Calculated properties

Formula	Case	Method	Remark	⁷¹Ga quadrupole coupling constant (C_Q) [MHz]	Quadrupole asymmetry parameter η
InGaZnO<sub>4</sub> (amorphous, low density, 5.53 g/cm³)	Ga atom (with a share of the trapped electrons; neighbours O at 1.84, 1.92 and 1.92 Å; nearest metal Zn at 2.51 Å; 1.67 Å from the defect) at an O vacancy (charge 0; the missing O was bonded to 1 In, 2 Ga and 1 Zn; nearest metals Ga at 1.7 Å, Zn at 1.8 Å, In at 2.4 Å, Ga at 2.5 Å and Ga at 3.4 Å)	HSE06 on r²SCAN geometries	such values missed their lab check; a learned potential made the glass	26.4	0.57